Calculated properties

1. an extra Pd atom in amorphous TiB2, relaxed from the largest voids, mean over sites: RPBE on r2SCAN geometries (remark: not checked against measurements; a learned potential made the glass; the glass settled further at some sites; an estimate, as the glass settled further at some sites) formation energy in the Pd-rich limit (bulk Pd reference) -0.28 eV
2. amorphous-phase GeSe2, one NH3 molecule, most stable site in a single supercell, center 2.62 Å from the nearest unperturbed host atom, shortest guest–host distance d(N–Ge) = 2.25 Å: r2SCAN+rVV10 (remark: not checked against measurements; a learned potential made the glass) gas insertion energy E_ins (w.r.t. the free gas, negative for binding) -0.55 eV, ZPE term in the dissolution energy 0.11 eV
3. an extra Rh atom in amorphous Nb2O5, charge +3, Fermi level at mid-gap, mean over cells' lowest sites: r²SCAN (remark: not checked against measurements; a learned potential made the glass) formation energy in the Rh-rich limit (bulk Rh reference) -0.39 eV, solution energy relative to a free Rh atom -5.79 eV
4. added Sn atom in a-Si:H (H content 10 at.%), net charge +2, Fermi energy at midgap, cell average over ground-state sites: r²SCAN (remark: not checked against measurements; a learned potential made the glass; the glass settled further in some cells) formation energy in the Sn-rich limit (bulk Sn reference) 1.01 eV, solution energy relative to a free Sn atom -2.12 eV
5. W2N (I41/amd), Co on W's site: optB86b-vdW on r2SCAN geometries (remark: not checked against measurements; the host's order may not be its lowest) solution energy of Co relative to bulk Co and bulk W 0.06 eV
6. WN (tungsten mononitride) (Pm-3m), Os_N defect, chemical-potential range limited by precipitation of the pure elements or by vacancies forming spontaneously, without other compounds as competing phases: r²SCAN (remark: not checked against measurements) Os impurity formation energy in the W-rich limit, referenced to bulk Os 2.42 eV, Os impurity formation energy in the N-rich limit, referenced to bulk Os 3.38 eV
7. an extra In atom in amorphous Zr2Al2O7, charge 0, mean over cells' lowest sites: DD-PBE0 on r2SCAN geometries (remark: not checked against measurements; a learned potential made the glass; charge or spin leaves the guest in some cells) solution energy relative to a free In atom 0.79 eV
8. amorphous ZrSiO4, one N2 molecule, at one cell's lowest site, centred 2.47 Å from the nearest atom of the undisturbed glass, closest contact N to O 2.62 Å: r2SCAN on r2SCAN+rVV10 geometries (remark: not checked against measurements; a learned potential made the glass) gas insertion energy E_ins (w.r.t. the free gas, negative for binding) 0.50 eV
9. ZrSi2 (zirconium disilicide) (Cmcm), Pt_Si defect, lowest-energy inequivalent site, rich limits bounded by the elemental phases or spontaneous vacancy formation, competing compounds not considered: PBEsol on r2SCAN geometries (remark: not checked against measurements) Pt impurity formation energy in the Zr-rich limit, referenced to bulk Pt -1.96 eV, Pt impurity formation energy in the Si-rich limit, referenced to bulk Pt -0.82 eV
10. TiTaN2 (I41/amd), Ga_Ta defect, alloy with an ordered atomic arrangement: RPBE on r2SCAN geometries (remark: not checked against measurements) solution energy of Ga relative to bulk Ga and bulk Ta 2.49 eV
11. TiN (titanium nitride) (Fm-3m), Cr_Ti defect: optB86b-vdW on r2SCAN geometries (remark: not checked against measurements) solution energy of Cr relative to bulk Cr and bulk Ti 2.82 eV
12. VN (vanadium nitride) (P-6m2), Na_V defect: RPBE on r2SCAN geometries (remark: not checked against measurements; a structure wasn't relaxed in its final electronic state) solution energy of Na relative to bulk Na and bulk V 5.14 eV
13. RhAl (rhodium aluminide) (Pm-3m), W_Rh defect, chemical-potential range limited by precipitation of the pure elements or by vacancies forming spontaneously, without other compounds as competing phases: RPBE on r2SCAN geometries (remark: not checked against measurements) W impurity formation energy in the Rh-rich limit, referenced to bulk W 2.70 eV, W impurity formation energy in the Al-rich limit, referenced to bulk W 1.11 eV
14. NiSi2 (nickel disilicide) (Fm-3m), Ta_i defect: r²SCAN (remark: not checked against measurements) Ta defect formation energy (reference: elemental bulk Ta) 0.69 eV
15. WSi2 (tungsten disilicide) (I4/mmm), N_i defect, most stable position, N coordination: 2 Si + 2 W, N source: N2(g): RPBE on rescaled r2SCAN geometries (remark: not checked against measurements) solution energy without ZPE correction 3.24 eV, ZPE-corrected solution energy (ZPE from r2SCAN) 3.29 eV
16. ZrC (zirconium carbide) (Fm-3m), K_Zr defect: optB86b-vdW on r2SCAN geometries (remark: not checked against measurements) solution energy of K relative to bulk K and bulk Zr 9.30 eV